Computed values

1. Zr (P63/mmc), C trapped at a vacancy, vacancies in equilibrium, under 1 bar each of CH4 and H2, if no compound forms: PBEsol on rescaled r2SCAN geometries (remark: not checked against measurements; a site further from the vacancy may bind it more; beyond the dilute limit, so only a formal value) log₁₀ ceq (dissolved C atoms per host atom, T = 800 °C) -0.5